Computed values

When Sr2Cu2ZrS5 (C2/m, No. 12) is calculated with HSE06, the calculated band gap is 0.91 eV.